Within PBEsol, a cluster of 5 antimony atoms on a silanized, (101)-oriented α-cristobalite SiO2 substrate with 2.4 trimethylsilyloxy and 2.4 OH groups per square nanometre (most favorable adsorption geometry found, cluster unreacted with the surface) (remark: the same calculation in r2SCAN+rVV10 missed its lab check; an atom lies within the surface; includes the cost of raising sunken adatoms to the surface) is found to have an island binding energy per atom with respect to well-separated adatoms (> 0 if bound) of 2.46 eV.
Within HSE06 ΔSCF, a Hf atom (bonded to 1 N at 2.00 Å and 5 O at 2.00 to 2.31 Å; bonded to the added N; 0.6 Å into the orthorhombic Hf0.5Zr0.5O2 from the interface) at an O vacancy with added N (charge -1; 0.8 Å into the orthorhombic Hf0.5Zr0.5O2 from the interface) in a stack of o-Hf0.5Zr0.5O2(100) on a-SiO2 (remark: atoms' shifts narrowly missed their lab check; one small model of the interface; the alloy is an ordered stand-in; the frozen core made Hf's shifts 21% too large in test molecules) is found to have a Hf 4f core-level shift relative to the same atom in the defect-free structure of -1.00 eV.
Cleavage fracture on a (111) plane decorated with Sb_Rh substitutional defects in cubic rhodium metal (Rh) (space group Fm-3m) (Sb at the cleaved surface after relaxation, Sb areal density 4.0 nm⁻², i.e. 1 per 4 in-plane primitive cells, uncharged cell, interlayer spacing 2.19 Å at the cut) was studied in r2SCAN, where its q_Bader(Sb) equals 0.52 e, its d_min(Sb-Rh) equals 2.706 Å and its height h_Sb above the highest host surface atom equals 0.32 Å.
Within HISS, N incorporated on the O sublattice (N(O)) in polar orthorhombic hafnia (space group Pca2_1) (O site, CN = 3 (Hf), d_avg = 2.10 Å, M = 1 μB (q = +4), 0 μB (q = +3)) (remark: it has rearranged away from the named sites; one charge is never the lowest (negative U); such values missed their lab check) is found to have a vertical luminescence energy for conduction-band electron capture, initial defect charge +4 of 4.03 eV and an optical ionization energy (vertical) for hole detrapping from charge +4 of 2.94 eV.
One impact of a neutral 25 eV Ne atom on bare W(110) (incident along the normal, aimed at a point 0.1 Å from the highest W atom, on a line that passes 0.10 Å from W at the top and 1.48 Å from W 2.1 Å below the top, slab at 0 K, depths below the host's highest atom, negative above it) was studied in r²SCAN molecular dynamics (remark: one trajectory, not a mean), where its potential energy gain after 27.3 fs equals 0.95 eV, its potential energy gain after 32.4 fs equals 1.09 eV, its potential energy gain after 37.4 fs equals 1.96 eV, its potential energy gain after 81.2 fs equals 4.34 eV and its potential energy gain after 123.2 fs equals 5.10 eV.
A defect pair of C incorporated on the O sublattice and F incorporated on the O sublattice (C(O)–F(O)) in bixbyite indium(III) oxide (C1 geometry, q = +1) was studied in PBEsol at r²SCAN's lattice, where its d(C–O) at the defect equals 1.498 Å and its interatomic distance d_F–In from the defect F, averaged over 2 adjacent In atoms equals 2.208 Å.
the reaction Ni(EtCp)2* → Ni(cyclo[C(CHCH3)CHCHCHCH])(EtCp)* + H* on Ni/Si-terminated NiSi(111) precovered with 2.6 N(CH3)2 per nm² (periodic surface cell of 1.54 square nanometres) was studied in r²SCAN+rVV10//rev-vdW-DF2 (remark: the same calculation in rev-vdW-DF2 missed its lab check on clean surfaces' barriers; any barrier to entering the layer is left out), where its transition-state energy relative to the gas-phase reactant equals -0.30 eV.
Within LDA + Kubo-Greenwood on PBEsol geometries, randomly placed interstitial O atoms in VSi2 (space group P6222) (12.2 per 100 lattice sites, begun with parallel moments, atoms at rest, averaged over directions) (remark: not checked against measurements; the true value may be far higher, owing to localization; the host has few or slow carriers, so it may be off severalfold; the interstitials may not be on their most stable site; another site could change it twofold or more) is found to have a residual electrical resistivity of the up-spin subband alone (initial moments taken as spin up) of 610 μΩ-cm and a single-spin-channel residual resistivity ρ0 (spin antiparallel to the initial magnetisation) of 610 μΩ-cm.
a bilayer of GaSe-type In2SSe (Se-In-In-S from the bottom) on GaSe-type In2SSe (S-In-In-Se from the bottom) sliding from AbbA BccB to AbbA CaaC stacking (sites lettered from the bottom, anions in capitals) was studied in LDA (remark: not checked against measurements; the LDA lacks long-range dispersion), where its interlayer binding energy per unit area equals 10.15 meV/Å^2.
The reaction Si-Si + H2 → Si-H + H-Si of one molecule with one Si-Si bond in amorphous SiO_x network with stoichiometry x = 1.75 (represented by Si40O70) (at one 2.33 Å bond picked for a low transition state and as typical, with the attacked Si bonded to 3 O and 1 Si, and the leaving Si to 2 O and 2 Si at angles of 103°, 113° and 114° to the bond) was studied in transition-state theory on r²SCAN+rVV10 (remark: not checked against measurements; the glass is a bond-switching model; other bonds change too; no tunnelling or back reaction), where its lg A at 900 °C (prefactor A in s⁻¹, incl. ZPVE contribution) equals 9.3.
Within ωB97X-D3(BJ), the ligand redistribution Ti(CH3)Cl3(g) + AlCl3(g) → TiCl4(g) + Al(CH3)Cl2(g) is found to have a length of the reacting Ti–C bond in the first reactant of 2.01 Å, a Mayer bond order (MBO) of the reactive Ti–C bond in the first reactant of 1.20, an atomic charge of Ti in the first reactant from Hirshfeld population analysis of 0.45 e, a second reactant's reacting Al–Cl bond length of 2.07 Å, a second-reactant Mayer bond order for the Al–Cl bond that undergoes reaction of 1.27 and a Hirshfeld charge on Al in the second reactant of 0.54 e.
Within binary-encounter-Bethe (BEB) theory on Hartree-Fock orbitals with an ωB97M-V threshold, gaseous SiH3Ph (name: phenylsilane) (remark: this method missed its lab check) is found to have a maximum total EI cross section of 16.5 Å².
Within CCSD(T)//ωB97X-D3(BJ), the gas-phase dissociative electron attachment e⁻ + InMe2(iBu) → InMe2⁻ + iBu (remark: not checked against measurements) is found to have a reaction threshold energy from thermochemistry at 0 K of 1.32 eV.
gaseous AsH2(OEt) (name: ethoxyarsine) was studied in binary-encounter-Bethe (BEB) theory on G0W0 levels//ωB97X-D3(BJ) (remark: not checked against measurements), where its kiz (Maxwellian, Te = 2 eV) equals 2.7e-16 m³/s, its kiz (Maxwellian, Te = 3 eV) equals 2.4e-15 m³/s, its kiz (Maxwellian, Te = 5 eV) equals 1.6e-14 m³/s and its kiz (Maxwellian, Te = 10 eV) equals 8.5e-14 m³/s.
AlAs (F-43m) with Mg on 3.12% of the Al sites (6.8×10²⁰ cm⁻³) (periodic array of neutral dopants, at the undoped r2SCAN lattice, no spin-orbit coupling) was studied in TASK on r²SCAN geometries (remark: the same calculation in HSE06 missed its lab check), where its calculated ΔEg on doping (host-like band edges) equals -0.025 eV.
One impact of a neutral 25 eV Ar atom on (0001) face of β-Si3N4 carrying 6.0 NH2 and 6.0 NH groups per nm², with 5.3 HCl per nm² added (incident along the surface normal, aim point 0.1 Å from the topmost Si, trajectory 1.22 Å from one H (4.1 Å above the top) and 0.33 Å from another H (3.1 Å above the top), T = 0 K) was studied in PBEsol on r²SCAN geometries (remark: not checked against measurements; a longer run might end differently; an atom too slow to escape was removed all the same; one trajectory, not a mean), where its permanent energy change of the relaxed substrate and any sputtered or scattered species at rest, referenced to the unbombarded substrate and free projectile equals 5.33 eV.
Within RPBE on r²SCAN geometries, In incorporated on the Ti sublattice (In(Ti)) in hexagonal titanium diboride (TiB2) (space group P6/mmm) (rich limits from the elemental reference phases or the onset of spontaneous vacancy formation, neglecting secondary compound phases) (remark: not checked against measurements; may not be converged with the cell's size) is found to have a heat of solution of bulk indium at the Ti-rich limit of 6.79 eV and a heat of solution of bulk indium at the B-rich limit of 3.68 eV.
Within ωB97M-V//ωB97X-D3(BJ), vapor-phase HCOOH addition to MoO2Cl2 producing MoO(HCOO)(OH)Cl2 (remark: not checked against measurements) is found to have an enthalpy of reaction at 298 K of 0.4 kJ mol⁻¹, a ΔG of reaction at 100 °C and 1 bar of 66.1 kJ mol⁻¹, a ΔG of reaction at 200 °C and 1 bar of 83.5 kJ mol⁻¹, a ΔG of reaction at 300 °C and 1 bar of 100.6 kJ mol⁻¹ and a ΔG of reaction at 400 °C and 1 bar of 117.4 kJ mol⁻¹.
Within r2SCAN, a defect pair of Mg incorporated on the Al sublattice and a H interstitial defect (Mg(Al)–H(i)) in rhombohedral perovskite LAO (lowest-energy structure taken separately for each charge) (remark: rough, as the host's stress is far from linear; not checked against measurements) is found to have a relaxation volume for q = -2, EF at the VBM of 14.7 Å3, a relaxation volume (charge state -2, electron reservoir at the CBM) of 16.6 Å3, a slope of defect formation energy vs. (001) biaxial tensile strain, charge state -2, Fermi level at VBM of -269 meV/%, a strain derivative of the defect formation energy for uniaxial stress along [100] (tensile strain positive), charge state -2, EF at the VBM, minimum over defect orientations of -232 meV/% and a strain coefficient of the formation energy (tension positive) for uniaxial loading along [100] with free lateral relaxation, most positive over orientations, charge -2, Fermi level at EV of 35 meV/%.
W substituting for Al at the Σ3 (111)[1-10] symmetric tilt grain boundary in CsCl-type RuAl (6.49 solute atoms per nm²) was studied in LAK + Landauer transport (remark: the same calculation in r2SCAN missed its lab check on pure metals' clean boundaries; the solute hardly binds there; the solute's site lies off the boundary plane; may not be converged), where its solute-induced increase in specific grain boundary resistance equals 1.55 fΩ m², its specific resistance equals 3.07 fΩ m², its mean reflection coefficient for electrons equals 81.0 % and its conductance per area from the Landauer formula equals 0.2635 ×10¹⁵ S/m².
the reaction SiH3Cl* → SiH3* + Cl* on Si-terminated CoSi2(111) precovered with 0.7 iPr-dad per nm² (1.49 nm² cell, iPr-dad: 1,4-diisopropyl-1,4-diazabutadiene) was studied in RPBE//rev-vdW-DF2 (remark: the clean surface's cell may differ in width; it binds differently on the clean surface), where its difference in gas-referenced transition-state energy between the covered and clean surfaces (covered − clean) equals 0.07 eV.
Within PBE0-D3(BJ)/SMD//B3LYP-D4 with no outer waters, the aqueous conversion of [WCl2(OH)3(H2O)]⁻ (octahedral, triplet) to [WOCl2(OH)(H2O)]⁻ (trigonal bipyramidal, singlet) (stoichiometry completed with H₂O(l)) (remark: not checked against measurements) is found to have a standard Gibbs free energy change at 25 °C of 52.2 kJ mol⁻¹.
V_O+F near the SiO2/4H-SiC polar-face interfaces (0.7 Å deep in amorphous SiO2 measured from interface 2, SiO2 on the (000-1) C face of 4H-SiC) was studied in HSE06 (remark: one site in one model; its depth differs with its charge; not checked against measurements), where its ΔEr for passivation at EF = (Ec + Ev)/2 of 4H-SiC (atoms exchanged with F2 molecules, negative = exothermic) equals -3.81 eV and its passivation reaction energy (negative if exothermic) from HF, releasing 1/2 H2, Fermi level at mid-gap of 4H-SiC equals -0.90 eV.
Within r2SCAN, a defect pair of a Ga-on-As antisite and a Li interstitial defect (Ga(As)–Li(i)) in zinc blende gallium(III) arsenide (space group F-43m) (charge 0, Cs but nearly C3v symmetry, local vibrational mode: the highest of 4, mainly a stretch of Ga-Li) (remark: a nearby empty level may soften the modes too much) is found to have an isotope shift Δω of the harmonic mode frequency for the ⁶Li defect relative to the ⁷Li defect of 28.0 1/cm.